DFT results

Nb<sub>2</sub>W<sub>2</sub>RuC<sub>5</sub> (P3m1, No. 156) by PET-OMat-S (machine-learned potential) => single-crystal elastic constant C44 139.7 GPa, Voigt-Reuss-Hill Poisson ratio ν<sub>VRH</sub> 0.270, longitudinal wave speed c<sub>L</sub> in a polycrystal 7.013 km/s, speed of sound (shear waves, polycrystal) 3.937 km/s, Debye temperature from elastic wave velocities 589.1 K
HgGeSb2 (R-3m) by PET-OMat-S (machine-learned potential) => single-crystal elastic constant C44 20.98 GPa, Voigt-Reuss-Hill Poisson ratio ν<sub>VRH</sub> 0.375, longitudinal wave speed c<sub>L</sub> in a polycrystal 3.004 km/s, speed of sound (shear waves, polycrystal) 1.345 km/s, Debye temperature from elastic wave velocities 152.3 K
ordered SnS<sub>1.75</sub>Se<sub>0.25</sub> (R3m, No. 160) by PET-OMat-S (machine-learned potential) => single-crystal elastic constant C44 22.30 GPa, Voigt-Reuss-Hill Poisson ratio ν<sub>VRH</sub> 0.222, longitudinal wave speed c<sub>L</sub> in a polycrystal 4.035 km/s, speed of sound (shear waves, polycrystal) 2.411 km/s, Debye temperature from elastic wave velocities 272.9 K
AgCuZnPbSe4 (I-4) by PET-OMat-S (machine-learned potential) => single-crystal elastic constant C44 21.29 GPa, Voigt-Reuss-Hill Poisson ratio ν<sub>VRH</sub> 0.363, longitudinal wave speed c<sub>L</sub> in a polycrystal 3.356 km/s, speed of sound (shear waves, polycrystal) 1.555 km/s, Debye temperature from elastic wave velocities 175.5 K
KGaTe<sub>2</sub> (I4/mcm, No. 140) by PET-MAD-S 1.6 (machine-learned potential) => single-crystal elastic constant C44 12.14 GPa, Voigt-Reuss-Hill Poisson ratio ν<sub>VRH</sub> 0.226, longitudinal wave speed c<sub>L</sub> in a polycrystal 2.909 km/s, speed of sound (shear waves, polycrystal) 1.730 km/s, Debye temperature from elastic wave velocities 179.1 K
CuIn<sub>3</sub>Sb<sub>2</sub>S<sub>2</sub> (P-4m2, No. 115) by HSE06 => single-crystal elastic constant C44 28.72 GPa, Voigt-Reuss-Hill Poisson ratio ν<sub>VRH</sub> 0.314, longitudinal wave speed c<sub>L</sub> in a polycrystal 3.919 km/s, speed of sound (shear waves, polycrystal) 2.043 km/s, Debye temperature from elastic wave velocities 224.6 K
IrRhZnGa (F-43m, No. 216) by PBEsol => single-crystal elastic constant C44 116.8 GPa, free-carrier plasma energy averaged over all directions 6.352 eV, ρ × λ (directional average) 11.36 10⁻¹⁶ Ω m², Voigt-Reuss-Hill Poisson ratio ν<sub>VRH</sub> 0.309, longitudinal wave speed c<sub>L</sub> in a polycrystal 5.210 km/s, speed of sound (shear waves, polycrystal) 2.740 km/s
ordered HgSe<sub>0.2</sub>Te<sub>0.8</sub> (R3m, No. 160) by Stillinger-Weber (force field) => single-crystal elastic constant C44 13.56 GPa, Voigt-Reuss-Hill Poisson ratio ν<sub>VRH</sub> 0.346, longitudinal wave speed c<sub>L</sub> in a polycrystal 2.806 km/s, speed of sound (shear waves, polycrystal) 1.361 km/s, Debye temperature from elastic wave velocities 142.6 K
HInS<sub>2</sub> (R3m, No. 160) by PBEsol => single-crystal elastic constant C44 2.04 GPa
Al<sub>4</sub>BP<sub>5</sub> (R3m, No. 160) by PET-OMAD-S (machine-learned potential) => single-crystal elastic constant C44 41.88 GPa, Voigt-Reuss-Hill Poisson ratio ν<sub>VRH</sub> 0.281, empirical-model Hv 6.999 GPa, longitudinal wave speed c<sub>L</sub> in a polycrystal 7.900 km/s, speed of sound (shear waves, polycrystal) 4.363 km/s, Debye temperature from elastic wave velocities 545.7 K
NiNbAl<sub>2</sub> (P4/mmm, No. 123) by PET-OMAD-S (machine-learned potential) => single-crystal elastic constant C44 96.85 GPa, Voigt-Reuss-Hill Poisson ratio ν<sub>VRH</sub> 0.283, longitudinal wave speed c<sub>L</sub> in a polycrystal 6.581 km/s, speed of sound (shear waves, polycrystal) 3.621 km/s, Debye temperature from elastic wave velocities 495.4 K
LaScPS (R3m, No. 160) by PET-OMAD-S (machine-learned potential) => single-crystal elastic constant C44 68.96 GPa, Voigt-Reuss-Hill Poisson ratio ν<sub>VRH</sub> 0.284, longitudinal wave speed c<sub>L</sub> in a polycrystal 5.598 km/s, speed of sound (shear waves, polycrystal) 3.073 km/s, Debye temperature from elastic wave velocities 367.1 K
TiAgGa (P4/nmm, No. 129) by PET-MAD-S 1.6 (machine-learned potential) => single-crystal elastic constant C44 50.79 GPa, Voigt-Reuss-Hill Poisson ratio ν<sub>VRH</sub> 0.325, longitudinal wave speed c<sub>L</sub> in a polycrystal 4.479 km/s, speed of sound (shear waves, polycrystal) 2.281 km/s, Debye temperature from elastic wave velocities 299.9 K
V<sub>2</sub>Ir<sub>3</sub>Ga (P4/mmm, No. 123) by SevenNet-l3i5 (machine-learned potential) => single-crystal elastic constant C44 11.52 GPa, Voigt-Reuss-Hill Poisson ratio ν<sub>VRH</sub> 0.425, longitudinal wave speed c<sub>L</sub> in a polycrystal 4.201 km/s, speed of sound (shear waves, polycrystal) 1.517 km/s, Debye temperature from elastic wave velocities 212.3 K
LuAuO (P4/nmm, No. 129) by SevenNet-l3i5+D3(BJ) (machine-learned potential) => single-crystal elastic constant C44 11.23 GPa, Voigt-Reuss-Hill Poisson ratio ν<sub>VRH</sub> 0.397, longitudinal wave speed c<sub>L</sub> in a polycrystal 3.150 km/s, speed of sound (shear waves, polycrystal) 1.300 km/s, Debye temperature from elastic wave velocities 172.4 K
Er<sub>2</sub>SbSe (R-3m, No. 166) by PET-OMat-S (machine-learned potential) => single-crystal elastic constant C44 54.77 GPa, Voigt-Reuss-Hill Poisson ratio ν<sub>VRH</sub> 0.280, longitudinal wave speed c<sub>L</sub> in a polycrystal 3.612 km/s, speed of sound (shear waves, polycrystal) 1.997 km/s, Debye temperature from elastic wave velocities 223.1 K
LaAuPdIn (R3m, No. 160) by PET-OMat-S (machine-learned potential) => single-crystal elastic constant C44 23.65 GPa, Voigt-Reuss-Hill Poisson ratio ν<sub>VRH</sub> 0.375, longitudinal wave speed c<sub>L</sub> in a polycrystal 3.135 km/s, speed of sound (shear waves, polycrystal) 1.403 km/s, Debye temperature from elastic wave velocities 164.4 K
HfNbSi<sub>2</sub>As<sub>2</sub> (P4mm, No. 99) by PET-OMat-S (machine-learned potential) => single-crystal elastic constant C44 66.88 GPa, Voigt-Reuss-Hill Poisson ratio ν<sub>VRH</sub> 0.249, longitudinal wave speed c<sub>L</sub> in a polycrystal 5.534 km/s, speed of sound (shear waves, polycrystal) 3.198 km/s, Debye temperature from elastic wave velocities 409.8 K
RbKCa2As2 (P4mm) by PET-OMat-S (machine-learned potential) => single-crystal elastic constant C44 5.53 GPa, Voigt-Reuss-Hill Poisson ratio ν<sub>VRH</sub> 0.294, longitudinal wave speed c<sub>L</sub> in a polycrystal 3.475 km/s, speed of sound (shear waves, polycrystal) 1.878 km/s, Debye temperature from elastic wave velocities 190.8 K
delta-tungsten mononitride by PET-OMAD-S (machine-learned potential) => single-crystal elastic constant C44 76.79 GPa, Voigt-Reuss-Hill Poisson ratio ν<sub>VRH</sub> 0.354, longitudinal wave speed c<sub>L</sub> in a polycrystal 5.635 km/s, speed of sound (shear waves, polycrystal) 2.680 km/s, Debye temperature from elastic wave velocities 415.2 K
Ti<sub>2</sub>CuAl<sub>5</sub> (P4/mmm, No. 123) by EAM (force field) => single-crystal elastic constant C44 37.22 GPa, Voigt-Reuss-Hill Poisson ratio ν<sub>VRH</sub> 0.294, longitudinal wave speed c<sub>L</sub> in a polycrystal 5.247 km/s, speed of sound (shear waves, polycrystal) 2.832 km/s, Debye temperature from elastic wave velocities 370.6 K
tetragonal RhNiCd₂ (P4/mmm) by MACE-MPA-0 (machine-learned potential) (remark: doubtful: it relaxed to a cell whose proportions differ from the given one's by over 8%) => single-crystal elastic constant C44 85.09 GPa, Voigt-Reuss-Hill Poisson ratio ν<sub>VRH</sub> 0.365, longitudinal wave speed c<sub>L</sub> in a polycrystal 4.015 km/s, speed of sound (shear waves, polycrystal) 1.853 km/s, Debye temperature from elastic wave velocities 245.3 K
CdAl<sub>2</sub> (Fm-3m, No. 225) by HSE12+SOC => single-crystal elastic constant C44 20.85 GPa, Voigt-Reuss-Hill Poisson ratio ν<sub>VRH</sub> 0.433
MgZrAuAg (F-43m, No. 216) by HSE06 => single-crystal elastic constant C44 59.91 GPa, Voigt-Reuss-Hill Poisson ratio ν<sub>VRH</sub> 0.337, longitudinal wave speed c<sub>L</sub> in a polycrystal 4.214 km/s, speed of sound (shear waves, polycrystal) 2.091 km/s, Debye temperature from elastic wave velocities 262.8 K